Simulation summary

rev-vdW-DF2 run on AlPSnS (P3m1) finished: volume per atom = 24 Å³/atom